First-principles data

Compound, System, Method, Remark, net unpaired electron count at an internuclear distance of 0.7 Å, net unpaired electron count at an internuclear distance of 2.2 Å
single gas-phase pair of neutral Cd and Lu atoms, for the lowest-energy unrestricted determinant found, scalar-relativistic Hartree-Fock, unlike r2SCAN's, 5, 3